Calculated properties

Formula, Space group, Theory, Remark, Result
Cs₃BiSc₂Te₆, #12, r²SCAN+rVV10, -, mean atoms-in-molecules (AIM) charge on Cs 0.75 e; mean atoms-in-molecules (AIM) charge on Bi 0.90 e; mean atoms-in-molecules (AIM) charge on Sc 1.73 e; mean atoms-in-molecules (AIM) charge on Te -1.10 e
Sn₃O₄, #135, r2SCAN, -, bulk/shear modulus ratio 3.24; longitudinal acoustic velocity 3.93 km/s; transverse acoustic velocity 1.84 km/s; mean sound speed 2.07 km/s; Debye temp. 241 K; lower limit of lattice thermal conductivity 0.65 W/(m·K)
Hf2Pd2Au, Cmcm, r2SCAN, -, volume-normalized absorption cross section of a small nanosphere in water (400–700 nm) 14 μm²/μm³; volume-normalized absorption cross section of a small nanosphere in water (700–1350 nm) 8.5 μm²/μm³
CaPt₂Ge₃, #12, r2SCAN, -, Ca 3d partial density of states at the Fermi level per eV per Ca atom 0.23; Pt 5d partial density of states at the Fermi level per eV per Pt atom 0.23; Ge 4s partial density of states at the Fermi level per eV per Ge atom 0.063; Ge 4p partial density of states at the Fermi level per eV per Ge atom 0.29
CrVMoO₆, #102, HSE06, -, magnitude of the largest Cr magnetic moment within atomic spheres 2.43 μB; magnitude of the largest V magnetic moment within atomic spheres 0.89 μB; magnitude of the largest Mo magnetic moment within atomic spheres 0.58 μB
C₂₃H₁₄O₃, #2, r²SCAN+rVV10, -, C 2p orbital occupancy per atom 2.7; centroid of the occupied C 2p PDOS (E_VBM = 0) -4.66 eV; H 1s orbital occupancy per atom 0.7; centroid of the occupied H 1s PDOS (E_VBM = 0) -5.52 eV; O 2p orbital occupancy per atom 4.6; centroid of the occupied O 2p PDOS (E_VBM = 0) -3.44 eV
NiPtP, P21/m, r2SCAN, -, volume-normalized absorption cross section of a small nanosphere in water (400–700 nm) 14 μm²/μm³; volume-normalized absorption cross section of a small nanosphere in water (700–1350 nm) 5.4 μm²/μm³
SmBiNi₂O₆, #146, HSE06, 4f moments left out, magnitude of the largest Ni magnetic moment within atomic spheres 1.69 μB
Zr₄TiZn, #65, r2SCAN, -, imaginary dielectric function ε_2 (interband only) at 0.5 eV 52; imaginary dielectric function ε_2 (interband only) at 0.75 eV 49; imaginary dielectric function ε_2 (interband only) at 1 eV 43; imaginary dielectric function ε_2 (interband only) at 1.25 eV 38; imaginary dielectric function ε_2 (interband only) at 1.5 eV 34; imaginary dielectric function ε_2 (interband only) at 2 eV 26
Mg₃MnAu₆, #11, r2SCAN, -, N(E_F) including spin-orbit coupling 0.33 per eV per atom
K₃SbSeS₃, #161, HSE06, -, calculated minimum direct band gap 3.13 eV; calculated band gap including spin-orbit coupling 3.07 eV; calculated min. direct gap (incl. SOC) 3.07 eV
CsCOF3, P21/c, r2SCAN, -, Bader volume averaged over Cs sites 36.5 Å³; Bader volume averaged over C sites 2.2 Å³; Bader volume averaged over O sites 18.1 Å³; Bader volume averaged over F sites 16.3 Å³
Zn₂Mo₃O₈, #186, r²SCAN+U, -, Zn–O nearest-neighbor distance 1.94 Å; Mo–O nearest-neighbor distance 1.95 Å
CdBeS₂, #26, r2SCAN, -, stiffness coefficient c11 110 GPa; stiffness coefficient c12 49.7 GPa; stiffness coefficient c13 38.7 GPa; stiffness coefficient c22 132 GPa; stiffness coefficient c23 55.7 GPa; stiffness coefficient c33 149 GPa
KOsOBr4, C2/m, r²SCAN+rVV10, -, bulk/shear modulus ratio 1.52; longitudinal acoustic velocity 3.25 km/s; transverse acoustic velocity 1.92 km/s; mean sound speed 2.13 km/s; Debye temp. 217 K; lower limit of lattice thermal conductivity 0.46 W/(m·K)
SrIrIn₂, #63, r2SCAN, -, bulk modulus K 61 GPa